DFT results

Within DFT (PBEsol), a (100)-oriented orthorhombic magnesium silicon nitride surface (film thickness 10.6 Å) is found to have a mean nearest-neighbour distance of 1.782 Å, a geometric slab thickness excluding atomic radii of 8.996 Å and a shortest interatomic distance d_min of 1.646 Å. a (010)-oriented Cd3SSeTe surface (space group Imm2, orthorhombic) (film thickness 4.4 Å) was studied in HSE06@PBE, where its ionization potential (IP) equals 5.90 eV. Within DFT (PBE), Al_Mg in wurtzite magnesium telluride (sublattice concentration 1/18) is found to have a lattice parameter a of 4.616 Å, a unit cell dimension c of 7.487 Å, an average distance from the dopant site to its 4 nearest neighbors of 2.812 Å and a relative change in mean atomic volume of 0.205 %. Within DFT (PBE), ordered Sn0.5Si0.5O2 (space group C2, monoclinic) is found to have a ΔEf of -1.99 eV/atom. As measured, AlAs (sphalerite, F-43m) has a band gap of 2.23 eV (298 K). WZ aluminium arsenide was studied in PBE0@PBE, where its theoretical widest band gap in the vicinity of the Fermi level equals 3.123 eV and its theoretical E_LUMO − E_HOMO equals 3.123 eV. Measurements on HfN (Fm-3m) find a work function of 3.7 eV. Within DFT (PBE), the (001) surface of rock-salt HfN (space group Fm-3m) (13.6 Å film) is found to have a work function φ of 2.32 eV. Measurements on Au (fcc, Fm-3m) find a mean surface energy of 1.4 J/m² (solid surface tension). Within DFT-LDA, a (111)-oriented face-centered cubic gold surface (film thickness 12.0 Å) (remark: doubtful: it includes the strain energy of another functional's geometry) is found to have a surface energy per unit area of 1.26 J m-2. Within r2SCAN meta-GGA, Sb_Se in Cd3Se2Te (space group Cmc21, orthorhombic) (sublattice concentration 1/12) is found to have a lattice parameter a of 13.33 Å, a lattice parameter b of 7.671 Å, a unit cell dimension c of 7.322 Å, an average distance from the dopant site to its 4 nearest neighbors of 2.770 Å and a relative change in mean atomic volume of 1.039 %.